Calculated properties

The reaction Co(CO)3(NO) → Co(CO)2(NO)* + CO on methylated amorphous SiO2 with 2.8 Si-CH3/nm² and 1.4 OH/nm² (model of SiOCH) (10 Pa gas pressure, 1.45 nm² cell) was studied in transition-state theory on rev-vdW-DF2//r²SCAN+rVV10 (remark: not checked against measurements; one patch of a glass that a learned potential made; the slab may have a lower form), where its Arrhenius activation energy for desorption of the gaseous product at 250 °C equals 0.29 eV and its log10(k_des/s⁻¹) of the gaseous product at 250 °C equals 11.9.